compound  case  theory  remark  result
H-covered Ge(001)-2×1  reaction SiHCl3(g) + H* → SiHCl2* + HCl(g) (exchange with a surface group; the two bonds swap partners) at a surface Ge atom, 2.56 nm² cell  ωB97M-V//r2SCAN+rVV10  not checked against measurements  activation barrier (from the adsorbed state) 2.00 eV; transition-state energy (relative to the separated reactants) 1.57 eV; reverse barrier (from the adsorbed products) 1.43 eV; overall barrier (largest rise from any state to a later one, desorption included) 2.00 eV
Br-terminated Si(100)-(2×1), one Br per dimer atom  etch step (*Si)2SiBr2 + Cl(g) → (*Si)SiBr2Cl + *Si• (Cl• breaking the Si-Si back bond; once the site has reacted with 1 Br2), 1.18 nm² cell  r2SCAN+rVV10  this method missed its lab check on barriers; includes the strain of a crowded layer; its electronic state is in doubt; one ligand starts as a bridge to another atom; other bonds change too; semilocal DFT tends to lower or remove radicals' barriers  activation barrier (from the adsorbed state) 0.34 eV; reverse barrier 1.94 eV
amorphous SiO2 with 1.4 free OH per nm²  etch step (*O)3Si(OH) + HF(g) → (*O)2SiF(OH) + *OH (HF breaking the Si-O back bond), at the Si that starts bonded to O at 1.62, O at 1.63, O at 1.65 and O at 1.66 Å, whose 1.66 Å bond breaks, 1.45 nm² cell  HSE06-D3(BJ)//r2SCAN+rVV10 with a ωB97M-V cluster correction  r2SCAN+rVV10 missed its lab check on barriers; one patch of a glass that a learned potential made; one site of one small amorphous model; the surface is metastable, as it has a lower form  activation barrier (from the adsorbed state) 0.84 eV
NH2/NH-terminated β-Si3N4(0001) (6.0 and 6.0 nm⁻², respectively)  reaction N-H* + Ti(OEt)4 → N-Ti(OEt)3* + EtOH (first ligand exchange), 1.50 nm² cell  RPBE//r2SCAN+rVV10  r2SCAN+rVV10 missed its lab check on barriers  activation barrier (from the adsorbed state) 0.84 eV; transition-state energy (relative to the separated reactants) 1.45 eV; reverse barrier (from the adsorbed products) 0.24 eV; overall barrier (largest rise from any state to a later one, desorption included) 1.45 eV
bare anatase TiO2 (001) slab  etch step *Ti + *OH + HBr(g) → *Ti-Br + H2O(g) (HBr turning OH into H2O; once the site has reacted with 1 HBr), 1.28 nm² cell  HSE06-D3(BJ)//r2SCAN+rVV10  not checked against measurements; a barrierless path may exist; a higher saddle may lie on the way; no saddle was found; the surface is metastable, as it has a lower form  activation barrier (from the start of the path) 1.09 eV
(10-10) surface of AlN with one OH bonded to each outermost aluminum atom and one H to each outermost nitrogen atom  etch step *Al + *NH + HF(g) + HF(g) → *Al-F + *NH-H + HF(g) (HF splitting its H-F bond over Al and NH, with a second HF as the proton's relay), 0.93 nm² cell  HSE06-D3(BJ)//r2SCAN+rVV10  not checked against measurements; a higher saddle may lie on the way; other bonds change too; the saddle covers only a later part of the step; the surface is metastable, as it has a lower form  activation barrier (from the adsorbed state) 0.85 eV; transition-state energy (relative to the separated reactants) -0.61 eV; overall barrier (largest rise from any state to a later one, desorption included) 1.50 eV
amorphous HfO2 with 6.7 OH per nm²  reaction O-AlMe2* + H2O → O-AlMe(OH)* + CH4 (co-reactant's ligand exchange; following O-H* + AlMe3 → O-AlMe2* + CH4; the grafted Al is bonded to one O and one OH of the surface), 1.19 nm² cell  rev-vdW-DF2//r2SCAN+rVV10  r2SCAN+rVV10 missed its lab check on barriers; a higher saddle may lie on the way; one patch of a glass that a learned potential made; the barrier may be largely the molecule's release from another site  activation barrier (from the adsorbed state) 0.78 eV; transition-state energy (relative to the separated reactants) 0.17 eV; overall barrier (largest rise from any state to a later one, desorption included) 0.78 eV
InP(001)-2×4 mixed-dimer surface, clean  reaction NH3(g) → NH2* + H* (dissociative adsorption; NH2 goes to the In atom and H to the P atom) at the two atoms of one dimer (bare In and bare P), 2.77 nm² cell  HSE06-D3(BJ)//r2SCAN+rVV10  r2SCAN+rVV10 missed its lab check on barriers  activation barrier (from the adsorbed state) 1.46 eV; transition-state energy (relative to the separated reactants) 0.62 eV; reverse barrier 0.69 eV
clean (110) surface of InAs  reaction MeOH → OMe* + H* (dissociative adsorption), 1.57 nm² cell  rev-vdW-DF2//r2SCAN+rVV10  r2SCAN+rVV10 missed its lab check on barriers  activation barrier (from the adsorbed state) 1.44 eV; transition-state energy (relative to the separated reactants) 0.68 eV; reverse barrier 0.42 eV
hydroxylated wurtzite ZnO(0001), with 5.6 bridging OH per nm²  reaction O-H* + SnCl4 → O-SnCl3* + HCl (first ligand exchange), 1.08 nm² cell  r2SCAN+rVV10  this method missed its lab check on barriers; other bonds change too; the polar slab has an unscreened field  activation barrier (from an intermediate) 1.49 eV; transition-state energy (relative to the separated reactants) -2.01 eV; reverse barrier (from an intermediate) 1.14 eV; overall barrier (largest rise from any state to a later one, desorption included) 2.15 eV
amorphous GaF3  ligand transfer F* + TiCl4 → Cl* + TiFCl3, which hands Cl to a top Ga atom (originally bonded to 5 F), 1.39 nm² cell  HSE06-D3(BJ)//r2SCAN+rVV10  r2SCAN+rVV10 missed its lab check on barriers; a higher saddle may lie on the way; a ligand has nearly transferred in the adsorbed state; a lower path may exist; one site of one small amorphous model; the barrier may be largely the molecule's release from another site; the saddle may be that of another motion  activation barrier (from the adsorbed state) 0.16 eV
α-Al2O3(0001), hydroxylated, 15.3 bridging OH groups/nm²  reaction O-H* + V(NMe2)4 → O-V(NMe2)3* + HNMe2 (first ligand exchange), 1.37 nm² cell  RPBE//r2SCAN+rVV10  r2SCAN+rVV10 missed its lab check on barriers  activation barrier (from the adsorbed state) 2.27 eV; transition-state energy (relative to the separated reactants) 2.77 eV; reverse barrier (from the adsorbed products) 1.80 eV; overall barrier (largest rise from any state to a later one, desorption included) 2.77 eV
otherwise clean GaSb(110)  reaction AsH3(g) + CH3* → AsH2* + CH4(g) (exchange with a surface group; the molecule's H atom bonds to the surface group's C atom, and the rest of the molecule stays on the surface) at a surface Ga atom, a neighbouring Sb bears H, 1.58 nm² cell  ωB97M-V//r2SCAN+rVV10  not checked against measurements  activation barrier (from the adsorbed state) 1.34 eV; transition-state energy (relative to the separated reactants) 0.61 eV; reverse barrier (from the adsorbed products) 1.77 eV
amorphous InGaZnO4 with 6.9 OH per nm²  reaction O-H* + InCl3 → O-InCl2* + HCl (first ligand exchange), 1.16 nm² cell  HSE06-D3(BJ)//r2SCAN+rVV10  r2SCAN+rVV10 missed its lab check on barriers; a lower path may exist; a more strongly bound state lies off this path; one patch of a glass that a learned potential made; the gas binds more strongly elsewhere, from where a barrier would be higher  activation barrier (from the adsorbed state) 1.37 eV; overall barrier (largest rise from any state to a later one, desorption included) 1.66 eV
otherwise clean GaAs(110)  reaction CH3* + H* → CH4(g) (recombinative desorption) at two bonded surface atoms (Ga-CH3 and P-H), 1.35 nm² cell  ωB97M-V//r2SCAN+rVV10  r2SCAN+rVV10 missed its lab check on barriers; a higher saddle may lie on the way  activation barrier 2.11 eV; reverse barrier (from the adsorbed products) 2.10 eV
otherwise clean InN(10-10)  reaction GaCl2* + H* → GaCl* + HCl(g) (elimination from an adsorbed fragment; the group's Cl leaves with the other site's H) at two bonded surface atoms (In-H and N-GaCl2), 1.61 nm² cell  RPBE//r2SCAN+rVV10  not checked against measurements; the products lie above the transition state; the saddle covers only part of the step; the surface rearranged as it relaxed  activation barrier 0.36 eV; overall barrier (largest rise from any state to a later one, desorption included) 1.27 eV
H/Si0.5Ge0.5(100)-(2×1) at a coverage of one H on each dimer atom  etch step (*Ge)2(*SiH)Ge• + CH3F(g) → (*Ge)2(*SiH)GeF + CH3(g) (the dangling bond taking F from CH3F), 1.22 nm² cell  HSE06-D3(BJ)//r2SCAN+rVV10  this method missed its lab check on barriers; one random arrangement of the alloy; semilocal DFT tends to lower or remove radicals' barriers  activation barrier (from the adsorbed state) 1.27 eV; transition-state energy (relative to the separated reactants) 1.06 eV; reverse barrier (from the adsorbed products) 1.10 eV; overall barrier (largest rise from any state to a later one, desorption included) 1.27 eV
amorphous Si40O70 (SiOₓ, x = 1.75)  reaction Si-Si + NH3 → Si-NH2 + H-Si of one molecule with one Si-Si bond, at one 2.31 Å bond picked as typical, with the attacked Si bonded to 3 O and 1 Si, and the leaving Si to 3 O and 1 Si at angles of 104°, 112° and 113° to the bond  r2SCAN on r2SCAN+rVV10 geometries  barely checked against measurements; the glass is a bond-switching model; other bonds change too; probably about 0.2 eV too low, to judge by coupled cluster on molecules; includes the molecule's move from another atom, where it may react more easily  activation barrier (from the molecule's lowest state beside the bond) 2.88 eV